Within r²SCAN, Ba4Bi3MgO12 (Im-3m) is found to have a bare intraband plasma frequency ħω_p of 2.32 eV, a lowest plasmon frequency of 1.05 eV, an interband absorption onset energy of 2.30 eV, an above-plasmon transparency window width of 1.26 eV, a solar absorptance of an opaque sample of 80 % and a luminous transmittance of a 10 nm thick film of 85 %. BiAuPd₄ (C2/m, No. 12) was studied in r²SCAN, where its bare intraband plasma frequency ħω_p equals 4.98 eV, its smallest principal Drude plasma energy ħω_p equals 4.20 eV, its −ε′/ε″ (633 nm) equals 0.51, its solar absorptance of an opaque sample equals 35 %, its luminous transmittance of a 10 nm thick film equals 27 % and its width of the photon-energy range with hyperbolic dispersion equals 0.00 eV. Y₈Ge₃Te₅ (R3̄m, No. 166) was studied in r2SCAN+rVV10, where its bare intraband plasma frequency ħω_p equals 3.27 eV, its smallest principal Drude plasma energy ħω_p equals 3.16 eV, its lowest plasmon frequency equals 0.91 eV, its above-plasmon transparency window width equals 0.04 eV, its solar absorptance of an opaque sample equals 63 % and its luminous transmittance of a 10 nm thick film equals 43 %. SnCuMg₁₄ (P6̄m2, No. 187) was studied in r²SCAN, where its bare intraband plasma frequency ħω_p equals 5.28 eV, its smallest principal Drude plasma energy ħω_p equals 5.11 eV, its lowest plasmon frequency equals 11.47 eV, its −ε′/ε″ (633 nm) equals 2.1, its solar absorptance of an opaque sample equals 15 % and its luminous transmittance of a 10 nm thick film equals 20 %. Y3Ru3Ge2Si (P-62m) was studied in r²SCAN, where its bare intraband plasma frequency ħω_p equals 3.04 eV, its smallest principal Drude plasma energy ħω_p equals 1.04 eV, its lowest plasmon frequency equals 17.62 eV, its solar absorptance of an opaque sample equals 46 %, its luminous transmittance of a 10 nm thick film equals 30 % and its width of the photon-energy range with hyperbolic dispersion equals 0.15 eV. La2Pd2In3 (C2/m) was studied in r²SCAN, where its bare intraband plasma frequency ħω_p equals 3.55 eV, its smallest principal Drude plasma energy ħω_p equals 3.28 eV, its lowest plasmon frequency equals 11.63 eV, its −ε′/ε″ (633 nm) equals 0.36, its solar absorptance of an opaque sample equals 40 % and its luminous transmittance of a 10 nm thick film equals 28 %. Within r²SCAN, HfSc₄N₄ (R3̄m, No. 166) is found to have a bare intraband plasma frequency ħω_p of 3.64 eV, a smallest principal Drude plasma energy ħω_p of 1.89 eV, a lowest plasmon frequency of 13.77 eV, a −ε′/ε″ (633 nm) of 1.1, a solar absorptance of an opaque sample of 44 % and a luminous transmittance of a 10 nm thick film of 68 %. HfPt2Zn3 (P6/mmm) was studied in r²SCAN, where its bare intraband plasma frequency ħω_p equals 5.10 eV, its smallest principal Drude plasma energy ħω_p equals 3.76 eV, its lowest plasmon frequency equals 12.59 eV, its −ε′/ε″ (633 nm) equals 0.48, its solar absorptance of an opaque sample equals 39 % and its luminous transmittance of a 10 nm thick film equals 32 %.